Computed values

Crystal & Symmetry & Case & Method & Result \\
\hline
Al2PdIr2FeTi2 & P-4m2 & (001) biaxial strain, ε = +1% & AM05 & DOS near EF (about ±0.2 eV) 0.539 states/eV per atom; spin polarization P close to the Fermi level 40.26 %; maximum local spin moment 0.750 μ_B \\
SiSTe & R-3m & - & r2SCAN+rVV10 & DOS near EF (about ±0.2 eV) 0.320 states/eV per atom \\